Simulation summary

Task: estimate the r²SCAN result for Zn$_{3}$BeSe$_{4}$ in I$\bar{4}$2m.
Answer: bulk over shear modulus 1.95, longitudinal sound speed 4.76 km/s, transverse sound speed 2.63 km/s, mean sound speed 2.93 km/s, Debye temperature 315 K and minimum lattice thermal conductivity 0.73 W/(m K)

Q: What does r²SCAN give for Y10OsAl3 in P63/mmc?
A: The mean Bader charge (Y) is 1.00 e, the mean Bader charge (Os) is -3.36 e and the mean Bader charge (Al) is -1.92 e.

Task: estimate the r²SCAN result for Na2In2S3 in C2/m.
Answer: electron density of states mass 0.29 m_e, effective density of conduction states at 300 K 4e+18 per cm³, distance to the next conduction band 1.27 eV, hole mass 0.78 m_e, hole density of states mass 1.6 m_e and effective density of valence states at 300 K 4.9e+19 per cm³

Task: estimate the r²SCAN result for BaYBS$_{4}$ in P2$_{1}$/m (remark: elastically unstable).
Answer: elastic constant (C46) -4.6 GPa

Task: estimate the r2SCAN+U+rVV10 result for Fr2VI5 in Fmm2.
Answer: energy above hull 65 meV/atom, density 4.86 g/cm³ and formation energy with spin-orbit coupling -1.121 eV/atom

Task: estimate the r2SCAN+rVV10 result for Rb3Te6UY2 in C2/m.
Answer: volume 37.6 Å³/atom

Task: estimate the HSE06 result for SrSnSe$_{2}$ in P2$_{1}$/m.
Answer: computed band gap 0.93 eV

Task: estimate the r²SCAN result for Sr$_{5}$MnN$_{5}$ in C2/m.
Answer: volume 21.1 Å³/atom

Q: What does r²SCAN give for BaCu$_{2}$Al$_{9}$ in I4$_{1}$/amd?
A: The volume is 17.6 Å³/atom.

Q: What does r²SCAN give for VMoB$_{3}$ in Cmcm?
A: The interband ε2 (0.5 eV) is 94, the interband ε2 (0.75 eV) is 69, the interband ε2 (1 eV) is 55, the interband ε2 (1.25 eV) is 39, the interband ε2 (1.5 eV) is 31 and the interband ε2 (2 eV) is 22.

Task: estimate the r²SCAN result for Y$_{3}$Mg$_{3}$ZnGa$_{2}$ in P$\bar{6}$2m.
Answer: elastic constant (C11) 107 GPa, elastic constant (C12) 25.9 GPa, elastic constant (C13) 52.3 GPa, elastic constant (C33) 91.4 GPa and elastic constant (C44) 64.6 GPa

Q: What does r²SCAN give for LaYCo$_{2}$Sn$_{2}$C in Cm?
A: The elastic constant (C46) is 4.5 GPa.

Task: estimate the r2SCAN+U result for Cs$_{2}$RbMnF$_{6}$ in I4/m.
Answer: electrons per atom (filled shells, F 2p) 5.7 and band centre from the valence band top (filled shells, F 2p) -3.56 eV

Task: estimate the r2SCAN+U result for MgNiCrO(PO$_{4}$)$_{2}$ in Pnma.
Answer: computed least direct gap 0.95 eV

Q: What does r²SCAN give for CuS in F$\bar{4}$3m?
A: The states at the Fermi level per eV per atom of its element (Cu 3d) is 0.63 and the states at the Fermi level per eV per atom of its element (S 3p) is 0.94.

Task: estimate the r²SCAN result for Y3NiIn3Sn2 in P-62m.
Answer: computed band gap with spin-orbit coupling 0.00 eV